Formula; Symmetry; Theory; Bulk modulus [GPa]
ErKS2; P6_3/mmc; CHGNet 0.3.0 (machine-learned potential); 41
V2Ti2Si4As3P; I4mm; DFT-r2SCAN; 148